DFT results

## Tm2Cu2Hg (space group P4/mbm)
DFT (r2SCAN) results
remark: 4f moments left out
total magnetic moment per atom: 0.03 μB per atom

## alpha-magnesium pyrovanadate (space group No. 14)
hybrid DFT (HSE06) results
calculated band gap E_g: 4.91 eV